Within transition-state theory with Eckart tunneling on ωB97M-V//ωB97X-D3(BJ), the gas-phase abstraction RhH(CO)4 + O → Rh(CO)4 + OH (remark: not checked against measurements; a lower saddle may exist; overstated, as the saddle lies below the reactants) is found to have a log10 of the per-collision reaction probability at 100 °C in the high-pressure limit of -1.3, a log10 of the per-collision reaction probability at 200 °C in the high-pressure limit of -1.5, a log10 of the per-collision reaction probability at 300 °C in the high-pressure limit of -1.6 and a log10 of the per-collision reaction probability at 400 °C in the high-pressure limit of -1.6.
the gas-phase protolysis MoH2(EtCp)2 + HI → MoH2(EtCp)I + EtCpH (EtCpH: 1-ethylcyclopentadiene) was studied in transition-state theory with Eckart tunneling on ωB97M-V//ωB97X-D3(BJ) (remark: this method missed its lab check on rates), where its log10 of the per-collision reaction probability at 100 °C in the high-pressure limit equals -29.9, its log10 of the per-collision reaction probability at 200 °C in the high-pressure limit equals -24.5, its log10 of the per-collision reaction probability at 300 °C in the high-pressure limit equals -21.0 and its log10 of the per-collision reaction probability at 400 °C in the high-pressure limit equals -18.5.